Calculated properties

Formula  Space group  Case  Functional  Remark  Result  observed
Mg3Zn2Se2Te3  R3m  +3% biaxial strain in the (10-10) plane  r2SCAN  -  lowest zone-center optical phonon frequency (negative if imaginary) 29.28 1/cm  -
NaLiZnTe2  P3m1  -  SevenNet-l3i5 (machine-learned potential)  -  lowest zone-center optical phonon frequency (negative if imaginary) 48.30 1/cm  -
Ti2Mo2Se5Te3  #156  +3% biaxial strain in the (0001) plane  rVV10  -  lowest zone-center optical phonon frequency (negative if imaginary) 11.79 1/cm  -
Ag2ZrTeO6  R3  -  HSE06  -  lowest zone-center optical phonon frequency (negative if imaginary) 65.96 1/cm  -
InAl2Se3  C2/m  on the lattice of InAl2Te3  HSE06+D3(BJ)  -  lowest zone-center optical phonon frequency (negative if imaginary) 47.42 1/cm  -
MgLa2  Cmcm  +1% biaxial strain in the (001) plane  SevenNet-l3i5 (machine-learned potential)  -  lowest zone-center optical phonon frequency (negative if imaginary) 25.12 1/cm  -
wurtzite-kesterite Ag2ZnSiS4  -  -2% uniaxial strain along [001]  r2SCAN  -  lowest zone-center optical phonon frequency (negative if imaginary) 34.19 1/cm  -
Au2Pt  #71  on the lattice of Rh2Pt  PBEsol  -  lowest zone-center optical phonon frequency (negative if imaginary) 124.5 1/cm; λep 0.082; electronic MFP λe (T = 300 K) 64.19 nm  -
Hg2Zn3Se4Te  #160  -0.5% biaxial strain in the (0001) plane  PBEsol  -  lowest zone-center optical phonon frequency (negative if imaginary) 18.98 1/cm  -
β-GaS  P63/mmc  +2% uniaxial strain along [11-20]  SevenNet-0+D3(BJ) (machine-learned potential)  -  lowest zone-center optical phonon frequency (negative if imaginary) 25.89 1/cm  -
CsBrF2  R-3m  -0.75% biaxial strain in the (0001) plane  PBEsol  -  lowest zone-center optical phonon frequency (negative if imaginary) 69.09 1/cm; mean electronic dielectric constant ε∞ 2.776; directionally averaged long-wavelength refractive index 1.666; ne − no 0.225  -
LaY2LuO6  #156  -0.5% biaxial strain in the (0001) plane  r2SCAN  -  lowest zone-center optical phonon frequency (negative if imaginary) 67.41 1/cm; mean electronic dielectric constant ε∞ 4.253; directionally averaged long-wavelength refractive index 2.062; ne − no -0.045  -
Ti2ZnN  #194  -  r2SCAN  -  lowest zone-center optical phonon frequency (negative if imaginary) 85.23 1/cm  -
BaAl2O4  #40  +1% biaxial strain in the (001) plane  r2SCAN  -  lowest zone-center optical phonon frequency (negative if imaginary) 37.09 1/cm; mean electronic dielectric constant ε∞ 2.864; directionally averaged long-wavelength refractive index 1.692  unstrained BaAl2O4 (P63): refractive index 1.683 (at 589 nm)
β-Cu2HgI4  -  -  HSE06  -  lowest zone-center optical phonon frequency (negative if imaginary) 38.78 1/cm  -
CaMg2CdO4  Cmmm  -  PBEsol  doubtful: two programs disagree under PBEsol  lowest zone-center optical phonon frequency (negative if imaginary) 98.52 1/cm  -
AuMg5  #189  -  HSE06  -  lowest zone-center optical phonon frequency (negative if imaginary) 76.81 1/cm  -
CaGa2Se2Te2  #66  -  HSE06  -  lowest zone-center optical phonon frequency (negative if imaginary) 35.89 1/cm  -
TiMo2CN2  #8  -  PBEsol  -  lowest zone-center optical phonon frequency (negative if imaginary) 259.1 1/cm; λep 0.129; electronic MFP λe (T = 300 K) 16.11 nm  -
Sr4Au4As3P  #44  -  HSE06  -  lowest zone-center optical phonon frequency (negative if imaginary) 24.67 1/cm  -
CuInO2  R-3m  on the lattice of CuTlO2  HSE06  -  lowest zone-center optical phonon frequency (negative if imaginary) 120.9 1/cm  -
NbWAl  #74  -  PBEsol  -  lowest zone-center optical phonon frequency (negative if imaginary) 79.21 1/cm  -
SrS2  I4/mcm  at 3 GPa  PBEsol  -  lowest zone-center optical phonon frequency (negative if imaginary) 40.66 1/cm; Tr(κL)/3 at 300 K 5.693 W m-1 K-1; phonon thermal conductivity κph in the plane normal to c at 300 K 5.660 W m-1 K-1; lattice thermal conductivity parallel to c (300 K) 5.758 W m-1 K-1; average lattice thermal conductivity of the isotopically pure crystal at 300 K 5.727 W m-1 K-1  -
BP  #187  -3% uniaxial strain along [1-100]  r²SCAN+rVV10  -  lowest zone-center optical phonon frequency (negative if imaginary) 38.80 1/cm  -